Simulation summary

| Crystal | Symmetry | Functional | Remark | Result |
|---|---|---|---|---|
| octalithium plumbate | R3̄ | r2SCAN | - | Fröhlich coupling constant for electrons 2.56; large-polaron binding energy Ep (electrons) 189.5 meV; dimensionless Fröhlich parameter α (holes) 5.76; clamped-ion dielectric constant ε∞ for polaron modeling 3.40; ε_static (polaron model input) 12.0; mean longitudinal optical phonon energy ħω_LO 72 meV |
| BiSbO2I2 | Pmma | r2SCAN+D4 | or more | largest principal value of the conduction-band effective mass tensor 50 m0 |